Simulation summary

AlB2-type YB2 in P6/mmm was studied in r2SCAN meta-GGA, where its elastic tensor component C11 equals 369 GPa, its elastic tensor component C12 equals 51.5 GPa, its elastic tensor component C13 equals 77.1 GPa, its elastic tensor component C33 equals 358 GPa and its elastic tensor component C44 equals 167 GPa.